Simulation summary

- monoclinic Ti$_{3}$CO$_{3}$ (P2$_{1}$/m): r2SCAN meta-GGA Im ε$_{inter}$ at ħω = 3 eV 4.0, Im ε$_{inter}$ at ħω = 5 eV 7.4
- tetragonal KHgAsO$_{4}$ (I-4): r2SCAN meta-GGA electron effective mass m$_{n}$* (density of states) 0.55 m_0, conduction band effective density of states N$_{c}$ at 300 K 1e+19 per cm³, hole effective mass 11 m_0, DOS effective mass m*$_{DOS}$ (holes) 22 m_0, valence band effective density of states N$_{v}$ at 300 K 2.6e+21 per cm³, energy spacing of the two uppermost valence bands 0.18 eV